{"formula": "monoclinic AgCuMg4Rh2Sb4(010) surface", "sg": "Pc", "xc": "RPBE", "hydrogen adsorption energy calculated with the RPBE functional [eV]": -0.30}